First-principles data

With r²SCAN+rVV10, we obtain for a surface Ru atom (bonded to 9 Ru, and to C of the adsorbate; level with the adsorbate-free surface's top heavy atom) beside intact adsorbed benzaldehyde on clean Ru(0001) surface (surface coverage 0.99 nm⁻²) a shortest Ru–Ru bond length of 2.61 angstrom, a longest Ru–Ru bond length of 2.74 angstrom and a distance from surface Ru to the bonded C atom of the adsorbate of 2.19 angstrom.